Calculated properties

[r2SCAN] BaNb2F11 (space group Ibam): degree of spin polarization of the current = 100 %
[r2SCAN+U+rVV10] K2Cu2Cl5 (space group Ima2): degree of spin polarization of the current = 2 %
[r2SCAN] EuAu2(SO4)4 (space group C2/m): degree of spin polarization of the current = 100 %
[r2SCAN] Sr2PdAlO6 (space group R-3m): degree of spin polarization of the current = -100 %